HfMo₂Si₆ [C222], (001) surface plane, t_film = 13.0 Å by r²SCAN => surface energy 2.11 J/m²
rutile GeO₂ [P4₂/mnm], (101) surface plane, t_film = 7.3 Å by r²SCAN => surface energy 1.85 J/m²